Computed values

Crystal	System	Functional	Remark	Result
O-vacancy defect near the interface of an amorphous SiO2 film on amorphous InGaZnO4 (model #2)	0.5 Å into the a-InGaZnO4 from interface 1	DFT-r2SCAN	one site in one model; one charge is only metastable; the glass itself may hold the carrier; includes a wider rearrangement of the stack; the same calculation in HSE06 missed its lab check	thermodynamic charge-state transition energy (0/-2) measured from the valence band top of amorphous InGaZnO4 2.36 eV
O_i near the a-HfO2/a-InGaZnO4 interface	in a-HfO2, 0.0 Å from interface 1, bonded to 2 O when q = +2 and to 1 Ga + 1 Hf + 1 Zn when q = -2	HISS	one site in one model; includes a wider rearrangement of the stack; the defect moves or rebonds away from this site; the same calculation in HSE06 missed its lab check	thermodynamic charge-state transition energy (+1/0) measured from the valence band top of amorphous InGaZnO4 1.47 eV
O-site C with added H close to the a-Al2O3/a-InGaZnO4 interface	2.8 Å into the a-InGaZnO4 from interface 1	DFT-HSE06	one site in one model; one charge is only metastable; the glass itself may hold the carrier; the passivant doesn't stay bonded at the defect; includes a wider rearrangement of the stack; an unsure charge correction; its depth differs with its charge; this method missed its lab check	thermodynamic charge-state transition energy (+7/+5) measured from the valence band top of amorphous InGaZnO4 2.93 eV; thermodynamic charge-state transition energy (+7/+3) measured from the valence band top of amorphous InGaZnO4 2.83 eV; thermodynamic charge-state transition energy (+5/+4) measured from the valence band top of amorphous InGaZnO4 3.58 eV